{"compound": "GaZnAgPd", "space_group": "F-43m, #216", "method": "r²SCAN", "ratio of absorption cross-section to particle volume for a small sphere suspended in water at wavelengths of 400 to 700 nm [μm²/μm³]": 29, "ratio of absorption cross-section to particle volume for a small sphere suspended in water at wavelengths of 700 to 1350 nm [μm²/μm³]": 1.5}
{"compound": "Np2LaNa3Se6", "space_group": "C2/m, #12", "method": "r2SCAN+rVV10", "modulus of the Np atomic spin moment with SO coupling [Bohr magnetons]": 3.60, "net spin moment μS from a spin-orbit calculation [μB per formula unit]": 7.76}
{"compound": "La6GeAs2Se3", "space_group": "C2/m, #12", "method": "r2SCAN+rVV10", "average Bader volume of La [Å³]": 23.4, "average Bader volume of Ge [Å³]": 35.8, "average Bader volume of As [Å³]": 35.0, "average Bader volume of Se [Å³]": 34.3}
{"compound": "Rb2AuHF6", "space_group": "I4/mmm, #139", "method": "r²SCAN", "me* [m0]": 7.10}
{"compound": "Br5AsF6", "space_group": "C2/c, #15", "method": "r2SCAN+rVV10", "ΔHf [eV per atom]": -1.27}
{"compound": "AlGa3Ir2Ca2", "space_group": "Cm, #8", "method": "r²SCAN", "cell volume per atom [Å³ per atom]": 19.5}
{"compound": "IrSrB", "space_group": "Cmce, #64", "method": "r²SCAN", "interband imaginary permittivity ε″ at 0.5 eV": 63, "interband imaginary permittivity ε″ at 0.75 eV": 16, "interband imaginary permittivity ε″ at 1 eV": 21, "interband imaginary permittivity ε″ at 1.25 eV": 21, "interband imaginary permittivity ε″ at 1.5 eV": 16, "interband imaginary permittivity ε″ at 2 eV": 12}
{"compound": "GaNbMn2", "space_group": "P4/mmm, #123", "method": "r²SCAN", "partial DOS of Mn 3d states at EF per eV and Mn atom": 0.64, "partial DOS of Nb 4d states at EF per eV and Nb atom": 0.57, "partial DOS of Ga 4s states at EF per eV and Ga atom": 0.060, "partial DOS of Ga 4p states at EF per eV and Ga atom": 0.18}
{"compound": "U2Ni3PtSi4", "space_group": "P-4m2", "method": "r²SCAN", "per-atom electron population of the occupied U(6d) states": 3.0, "band center ε_6d − EF of occupied U states [eV]": -3.45, "per-atom electron population of the occupied U(5f) states": 2.9, "band center ε_5f − EF of occupied U states [eV]": -0.77, "per-atom electron population of the occupied Ni(3d) states": 8.8, "band center ε_3d − EF of occupied Ni states [eV]": -2.52}
{"compound": "pyrite-type osmium(IV) oxide", "method": "r²SCAN", "11 component of the elastic stiffness tensor in Voigt notation [GPa]": 526, "12 component of the elastic stiffness tensor in Voigt notation [GPa]": 248, "44 component of the elastic stiffness tensor in Voigt notation [GPa]": 195}
{"compound": "Rb2PbP4O12", "space_group": "I-4", "method": "r2SCAN with spin–orbit coupling", "hole-band spin splitting [meV]": 0.00, "conduction-band spin splitting [meV]": 100, "conduction band spin splitting parameter αc [eV Å]": 0.41}
{"compound": "Al2Te2O7", "space_group": "C2/c, #15", "method": "r²SCAN", "bulk modulus [GPa]": 43.0}
{"compound": "InSrBa", "space_group": "Pnma, #62", "method": "r²SCAN", "Vzz at the Ba nucleus [×10²¹ V/m²]": -3.85, "asymmetry parameter of the electric field gradient at Ba": 0.20, "absolute value of eQV_zz/h at the barium nucleus [MHz]": 22.0, "highest nuclear quadrupole resonance frequency of barium [MHz]": 11.0, "Vzz at the Sr nucleus [×10²¹ V/m²]": 1.88, "asymmetry parameter of the electric field gradient at Sr": 0.23}
{"compound": "InNi3As", "space_group": "Pmmn, #59", "method": "r²SCAN", "ε1 at 633 nm": -1.9, "imaginary part of the relative permittivity at 633 nm": 14}
{"compound": "RuPu3Rb2O12", "space_group": "P2, #3", "method": "r2SCAN shifted to the HSE06 gap", "calculated absorption onset relative to the band gap [eV]": 0.03, "direct optical absorption onset E_onset at 10 μm⁻¹ [eV]": 2.47, "direct contribution to the absorption coefficient at 589 nm [per μm]": 5.0, "ideal solar cell efficiency η (thickness L = 0.5 μm, direct absorption) [%]": 24.2}
{"compound": "Nb12InAl3", "space_group": "Pmmm", "method": "r²SCAN", "cell volume per atom [Å³ per atom]": 17.7}
{"compound": "ZnAuAg2Ca4", "space_group": "R-3m, #166", "method": "r²SCAN", "interband imaginary permittivity ε″ at 3 eV": 5.6, "interband imaginary permittivity ε″ at 5 eV": 4.1}
{"compound": "Li2CoSi2O6", "space_group": "Fdd2", "method": "r2SCAN+U", "Vzz at the Li nucleus [×10²¹ V/m²]": -0.154, "asymmetry parameter of the electric field gradient at Li": 0.24, "absolute value of eQV_zz/h at the lithium nucleus [MHz]": 0.148, "highest nuclear quadrupole resonance frequency of lithium [MHz]": 0.075, "Vzz at the Co nucleus [×10²¹ V/m²]": -1.51, "asymmetry parameter of the electric field gradient at Co": 0.01}
{"compound": "C10H14CuN2O7S2", "space_group": "P-1, #2", "method": "r2SCAN+rVV10", "Bader partial charge averaged over N sites [e]": -1.31, "Bader partial charge averaged over H sites [e]": 0.34, "Bader partial charge averaged over Cu sites [e]": 1.20, "Bader partial charge averaged over C sites [e]": 0.18, "Bader partial charge averaged over O sites [e]": -1.33, "Bader partial charge averaged over S sites [e]": 2.13}
{"compound": "Ba5P2O2", "space_group": "Fmmm, #69", "method": "r2SCAN+rVV10", "me* [m0]": 0.44}
{"compound": "Ac(OH)2Cl", "space_group": "P21/m", "method": "r²SCAN", "me* [m0]": 0.40}
{"compound": "Fe2NaK3O8", "space_group": "P-3m1, #164", "method": "r2SCAN+U", "per-atom electron population of the occupied K(3p) states": 6.0, "barycentre of the filled part of the K 3p band referenced to the valence band edge Ev [eV]": -11.52, "per-atom electron population of the occupied Fe(3d) states": 5.7, "barycentre of the filled part of the Fe 3d band referenced to the valence band edge Ev [eV]": -4.88, "per-atom electron population of the occupied O(2p) states": 4.8, "barycentre of the filled part of the O 2p band referenced to the valence band edge Ev [eV]": -2.24}
{"compound": "TiFeBiPbO6", "space_group": "Imm2, #44", "method": "r2SCAN+U", "antiferromagnetic ordering temperature [K]": 30, "TMF [K]": 42, "Weiss temperature [K]": -57, "spin-wave bandwidth [meV]": 5.0, "maximum magnon velocity [km/s]": 3.5, "lowest magnon velocity [km/s]": 1.4}
{"compound": "SnAlPd4", "space_group": "Pnma, #62", "method": "r²SCAN", "Vzz at the Al nucleus [×10²¹ V/m²]": -0.75, "asymmetry parameter of the electric field gradient at Al": 0.03, "absolute value of eQV_zz/h at the aluminum nucleus [MHz]": 2.66, "highest nuclear quadrupole resonance frequency of aluminum [MHz]": 0.797, "Vzz at the Sn nucleus [×10²¹ V/m²]": 13.8, "asymmetry parameter of the electric field gradient at Sn": 0.35}
{"compound": "C16H12F3N3O3S", "space_group": "P-1, #2", "method": "r2SCAN+rVV10", "Bader partial charge averaged over C sites [e]": 0.31, "Bader partial charge averaged over H sites [e]": 0.14, "Bader partial charge averaged over O sites [e]": -1.40, "Bader partial charge averaged over N sites [e]": -1.31, "Bader partial charge averaged over S sites [e]": 3.53, "Bader partial charge averaged over F sites [e]": -0.68}
{"compound": "MoAg2O2F4", "space_group": "C2/m, #12", "method": "r2SCAN+rVV10", "Vzz at the Ag nucleus [×10²¹ V/m²]": -6.84, "asymmetry parameter of the electric field gradient at Ag": 0.40, "Vzz at the Mo nucleus [×10²¹ V/m²]": -40.3, "asymmetry parameter of the electric field gradient at Mo": 0.02, "absolute value of eQV_zz/h at the molybdenum nucleus [MHz]": 21.4, "highest nuclear quadrupole resonance frequency of molybdenum [MHz]": 6.43}
{"compound": "Mn2Na2Se3", "space_group": "C2/c, #15", "method": "r²SCAN", "net spin moment [μ_B/atom]": 0.00}
{"compound": "Ni5Pt", "space_group": "P-62m", "method": "r²SCAN", "cell volume per atom [Å³ per atom]": 11.5}
{"compound": "AlCoSc4", "space_group": "F-43m, #216", "method": "r²SCAN", "number of electrons outside the atoms per formula unit": 0.20}
{"compound": "ScRhCuGa", "space_group": "F-43m", "method": "r²SCAN", "interband imaginary permittivity ε″ at 0.5 eV": 65, "interband imaginary permittivity ε″ at 0.75 eV": 51, "interband imaginary permittivity ε″ at 1 eV": 14, "interband imaginary permittivity ε″ at 1.25 eV": 6.5, "interband imaginary permittivity ε″ at 1.5 eV": 16, "interband imaginary permittivity ε″ at 2 eV": 11}
{"compound": "BiCs2Sb2", "space_group": "Fmmm, #69", "method": "r2SCAN+rVV10", "ΔHf [eV per atom]": -0.47}
{"compound": "Pt5YSi2", "space_group": "Immm, #71", "method": "r²SCAN", "reflectivity (450 nm) [%]": 50, "reflectivity (550 nm) [%]": 53, "reflectivity (633 nm) [%]": 54, "reflectivity (650 nm) [%]": 54}